the gas-phase dissociation AsMe2(SMe)⁻ → AsMe2⁻ + SMe | ωB97M-V//ωB97X-D3(BJ) (remark: not checked against measurements; the ion is at best metastable) | dissociation energy at 0 K: 1.73 eV
H⁺ elimination from NH$_{3}$⁺ in vacuum to yield NH$_{2}$ | ωB97M-V//ωB97X-D3(BJ) (remark: not checked against measurements) | dissociation energy at 0 K: 7.87 eV
the gas-phase dissociation AsH2(SH)⁺ → AsH2⁺ + SH | ωB97M-V//ωB97X-D3(BJ) (remark: not checked against measurements) | dissociation energy at 0 K: 2.72 eV
gas-phase dissociation Ru(acac)(CO)⁻ → Ru(CO)⁻ + acac, acac: acetylacetonato | ωB97M-V//ωB97X-D3(BJ) (remark: not checked against measurements; a ground state's spin is unsure) | dissociation energy at 0 K: 4.01 eV
gas-phase dissociation HfCl3(OtBu)⁻ → HfCl2(OtBu)⁻ + Cl | ωB97M-V//ωB97X-D3(BJ) (remark: not checked against measurements) | dissociation energy at 0 K: 5.00 eV
gas-phase dissociation SiF3(dmae)⁺ (rearranged) → SiF3 + dmae⁺ (rearranged), dmae: 2-dimethylaminoethoxo | ωB97M-V//ωB97X-D3(BJ) (remark: not checked against measurements) | dissociation energy at 0 K: 2.42 eV
gas-phase dissociation Mo(MeCp)(CO)2(NO)⁺ → Mo(CO)2(NO) + MeCp⁺ | ωB97M-V//ωB97X-D3(BJ) (remark: not checked against measurements; the double hybrid and the other functionals disagree; a ground state's spin is unsure) | dissociation energy at 0 K: 5.81 eV
gas-phase fragmentation Ni(C$_{2}$H$_{4}$)⁺ → C$_{2}$H$_{4}$⁺ + Ni | ωB97M-V//ωB97X-D3(BJ) (remark: not checked against measurements; unsure, as CCSD(T) disagrees) | dissociation energy at 0 K: 4.88 eV
gas-phase dissociation ZrF4(NCMe)⁺ (rearranged) → ZrF3(NCMe)⁺ + F, NCMe: acetonitrile | ωB97M-V//ωB97X-D3(BJ) (remark: not checked against measurements) | dissociation energy at 0 K: 1.24 eV
the gas-phase dissociation RuCpEt(CO)2⁻ → RuEt(CO)2 + Cp⁻ | ωB97M-V//ωB97X-D3(BJ) (remark: not checked against measurements) | dissociation energy at 0 K: 2.05 eV
gas-phase dissociation dmbd⁺ → CH3C(CH2)C(CH)CH3⁺ (rearranged) + H, parent molecule: 2,3-dimethyl-1,3-butadiene | ωB97M-V//ωB97X-D3(BJ) (remark: not checked against measurements) | dissociation energy at 0 K: 2.45 eV
gas-phase dissociation TaCl5(py)⁻ → TaCl5⁻ + pyridine, py: pyridine | ωB97M-V//ωB97X-D3(BJ) (remark: not checked against measurements) | dissociation energy at 0 K: 0.93 eV
SnOCl$_{2}$⁻(g) → SnOCl(g) + Cl⁻(g) | ωB97M-V//ωB97X-D3(BJ) (remark: not checked against measurements) | dissociation energy at 0 K: 2.21 eV
gas-phase dissociation Ir(hfac)(cod)⁺ → Ir(hfac)⁺ + cod, cod: 1,5-cyclooctadiene, hfac: hexafluoroacetylacetonato | ωB97M-V//ωB97X-D3(BJ) (remark: not checked against measurements) | dissociation energy at 0 K: 5.53 eV
the gas-phase dissociation GaH2Ph⁻ → GaHPh + H⁻ | ωB97M-V//ωB97X-D3(BJ) (remark: not checked against measurements) | dissociation energy at 0 K: 3.05 eV
gas-phase dissociation SiF3(OSiH3)⁺ → SiF3 + SiH3O⁺ (rearranged) | ωB97M-V//ωB97X-D3(BJ) (remark: not checked against measurements) | dissociation energy at 0 K: 1.11 eV
the gas-phase dissociation Pt(CO)⁺ → Pt + CO⁺ | ωB97M-V//ωB97X-D3(BJ) (remark: not checked against measurements; includes a large, rough spin-orbit shift; unsure, as CCSD(T) disagrees; a ground state's spin is unsure) | dissociation energy at 0 K: 7.86 eV
gas-phase dissociation HfH(NMe2)2⁻ → HfH(NMe2)⁻ + NMe2 | ωB97M-V//ωB97X-D3(BJ) (remark: not checked against measurements) | dissociation energy at 0 K: 3.84 eV
gas-phase dissociation SnMeF2⁻ → SnMeF⁻ + F | ωB97M-V//ωB97X-D3(BJ) (remark: not checked against measurements) | dissociation energy at 0 K: 5.54 eV
gas-phase dissociation Sn(O)Me2⁺ → Sn(O)Me⁺ (rearranged) + CH3 | ωB97M-V//ωB97X-D3(BJ) (remark: not checked against measurements; the ion is at best metastable) | dissociation energy at 0 K: -0.55 eV
the gas-phase dissociation BH2(NHtBu)⁺ → BH(NHtBu) + H⁺ | ωB97M-V//ωB97X-D3(BJ) (remark: not checked against measurements) | dissociation energy at 0 K: 8.70 eV
SiCl$_{3}$(OSiH$_{3}$)⁻(g) → SiCl$_{2}$(OSiH$_{3}$)(g) + Cl⁻(g) | ωB97M-V//ωB97X-D3(BJ) (remark: not checked against measurements) | dissociation energy at 0 K: 1.76 eV
gas-phase dissociation SeEtF⁺ → SeF + C2H5⁺ | ωB97M-V//ωB97X-D3(BJ) (remark: not checked against measurements) | dissociation energy at 0 K: 1.85 eV
gas-phase dissociation Ir(MeCp)⁺ → Ir⁺ + MeCp | ωB97M-V//ωB97X-D3(BJ) (remark: not checked against measurements; includes a large, rough spin-orbit shift; a ground state's spin is unsure) | dissociation energy at 0 K: 5.50 eV
dissociation of WH$_{2}$Cl⁻ into WH$_{2}$⁻ and Cl in the gas phase | ωB97M-V//ωB97X-D3(BJ) (remark: not checked against measurements) | dissociation energy at 0 K: 5.30 eV
gas-phase dissociation CoCl2(OH)⁺ (rearranged) → CoCl2⁺ + OH | ωB97M-V//ωB97X-D3(BJ) (remark: not checked against measurements; unsure, as CCSD(T) disagrees) | dissociation energy at 0 K: 2.19 eV
gas-phase dissociation ZrCl4(PMe3)⁻ → ZrCl3(PMe3)⁻ + Cl | ωB97M-V//ωB97X-D3(BJ) (remark: not checked against measurements) | dissociation energy at 0 K: 5.05 eV
Cl⁺ elimination from InCl$_{3}$(OH$_{2}$)⁺ in vacuum to yield InCl$_{2}$(OH$_{2}$) | ωB97M-V//ωB97X-D3(BJ) (remark: not checked against measurements) | dissociation energy at 0 K: 6.52 eV
gas-phase dissociation Ir(O2CH)⁺ → Ir + O2CH⁺ (rearranged) | ωB97M-V//ωB97X-D3(BJ) (remark: not checked against measurements) | dissociation energy at 0 K: 2.72 eV
breakup of free AgCl(NH$_{3}$)⁻ (a cluster of weakly interacting fragments) into the AgCl⁻ anion and neutral NH$_{3}$ | ωB97M-V//ωB97X-D3(BJ) (remark: not checked against measurements) | dissociation energy at 0 K: 0.25 eV
Cl⁺ elimination from Al(CF$_{3}$)Cl$_{2}$⁺ in vacuum to yield Al(CF$_{3}$)Cl | ωB97M-V//ωB97X-D3(BJ) (remark: not checked against measurements) | dissociation energy at 0 K: 7.48 eV
the gas-phase dissociation Mo(EtCp)2H2⁺ → Mo(EtCp)2H + H⁺ | ωB97M-V//ωB97X-D3(BJ) (remark: not checked against measurements) | dissociation energy at 0 K: 10.26 eV